With LAK with a full core hole on r2SCAN geometries, we obtain for an O atom (of a hydroxyl; neighbours Ga at 1.96 Å (which has 4 O), In at 2.20 Å (6 O), In at 2.49 Å (6 O); H at 0.982 Å; 0.98 Å from the defect) at interstitial H (charge +1; as a hydroxyl; nearest metals Zn at 2.4 Å, Ga at 2.5 Å, Ga at 2.6 Å, In at 2.8 Å and In at 3.0 Å) in low-density amorphous InGaZnO4 (4.75 g/cm³) (1 eV broadening, energies calibrated against the measured ZnO peak) (remark: such values missed their lab check; a learned potential made the glass; includes a lasting rearrangement of the glass) an onset of the O K-edge absorption (where the cross-section reaches 0.25 Mb) of 533.50 eV, a centroid of the O K-edge absorption (over 528 to 548 eV) of 539.48 eV and a peak energy of the O K-edge absorption (the only peak) of 537.9 eV.